Computed values

* RbIBr2 (R-3m, no. 166), under uniaxial strain of -1.2% in the [0001] direction: MS1 (remark: doubtful) harmonic mean of the directional hole effective masses 2.348 m_0